Within r²SCAN+rVV10, RaEuBr$_4$ [C2/c] is found to have a magnitude of the Eu spin magnetic moment with spin-orbit coupling of 6.88 μB and a net spin magnetisation including spin-orbit coupling of 6.98 μB per formula unit.
Within r2SCAN meta-GGA, Hf2CuAuGa2 [P3m1] is found to have a bare intraband plasma frequency ħω_p of 2.59 eV, a lowest principal unscreened plasma frequency of 2.00 eV, a first (lowest) plasmon energy of 13.88 eV, a solar absorptance of an opaque sample of 48 %, a light transmittance τ$_v$ of a 10 nm layer of 22 % and an energy width ΔE of the hyperbolic window of 0.00 eV.
Ag$_2$CoPdF$_6$ [P$\bar{1}$] was studied in r²SCAN+U, where its m*$_{DOS}$ (electrons) equals 6.8 m_0, its effective conduction band density of states (300 K) equals 4.4e+20 per cm³, its splitting between the lowest CB and the next like-spin CB equals 0.00 eV, its hole eff. mass equals 6.3 m_0, its hole DOS effective mass equals 6.2 m_0 and its VB effective density of states at 300 K equals 3.9e+20 per cm³.
Within r²SCAN+rVV10 shifted to the HSE06 gap, C$_4$H$_4$O$_2$ [P$\bar{1}$] is found to have a direct absorption edge (α = 1 μm⁻¹) of 5.31 eV, a calculated excess of the optical onset over the energy gap of 0.15 eV, a direct absorption edge (α = 10 μm⁻¹) of 5.52 eV, an α$_{dir}$(589 nm) of 0.00 per μm and a limiting efficiency of a 0.5-micrometre-thick solar cell based on the direct absorption spectrum of 0.0 %.
Within r2SCAN meta-GGA, La$_4$Ni$_3$Ag [Pmm2] is found to have a silver electric field gradient (V$_{zz}$) of 9.17 ×10²¹ V/m² and a η of the EFG at Ag of 0.75.
Within HSE06 hybrid DFT, CsAc(CO$_3$)$_2$ [C2/c] is found to have a calculated band gap E$_g$ of 6.42 eV.
Ba$_2$RuRhGa$_6$ [Immm] was studied in r2SCAN meta-GGA, where its orbital-resolved DOS at E$_F$ for Ba 5d (eV⁻¹ per Ba atom) equals 0.63, its orbital-resolved DOS at E$_F$ for Ru 4d (eV⁻¹ per Ru atom) equals 0.85, its orbital-resolved DOS at E$_F$ for Rh 4d (eV⁻¹ per Rh atom) equals 0.51, its orbital-resolved DOS at E$_F$ for Ga 4s (eV⁻¹ per Ga atom) equals 0.010 and its orbital-resolved DOS at E$_F$ for Ga 4p (eV⁻¹ per Ga atom) equals 0.22.
ScPt$_5$Sb [P4/mmm] was studied in r2SCAN meta-GGA, where its unscreened plasma frequency equals 2.46 eV, its root mean square (RMS) electron velocity on the Fermi surface equals 5.66 ×10⁵ m/s, its λ × ρ$_0$ equals 51.8 ×10⁻¹⁶ Ω m², its lowest Drude plasma frequency equals 2.20 eV, its maximum plasma frequency equals 2.90 eV and its ρλ along the most favorable axis equals 41.5 ×10⁻¹⁶ Ω m².
Ti$_4$Ni$_4$Ge$_7$ [I4/mmm] was studied in r2SCAN meta-GGA, where its shortest Ni–Ge bond length equals 2.39 angstrom, its Ge–Ge nearest-neighbor distance equals 2.47 angstrom and its shortest Ti–Ge bond length equals 2.56 angstrom.
C$_{26}$H$_{30}$O$_{10}$ [P$\bar{1}$] was studied in r²SCAN+rVV10 shifted to the HSE06 gap, where its direct absorption edge (α = 1 μm⁻¹) equals 3.26 eV, its calculated excess of the optical onset over the energy gap equals 0.10 eV, its direct absorption edge (α = 10 μm⁻¹) equals 3.45 eV, its α$_{dir}$(589 nm) equals 0.00 per μm and its limiting efficiency of a 0.5-micrometre-thick solar cell based on the direct absorption spectrum equals 2.4 %.
Ce2AsON [P3m1] was studied in HSE06 hybrid DFT, where its calculated band gap E$_g$ equals 0.97 eV.
Within r2SCAN meta-GGA, CoPd$_5$P [P4/mmm] is found to have a cobalt electric field gradient (V$_{zz}$) of -2.02 ×10²¹ V/m², a η of the EFG at Co of 0.00, a Co quadrupolar coupling constant C$_Q$ (absolute value) of 20.5 MHz, a highest nuclear quadrupole resonance frequency of cobalt of 4.40 MHz, a phosphorus electric field gradient (V$_{zz}$) of 0.55 ×10²¹ V/m² and a η of the EFG at P of 0.00.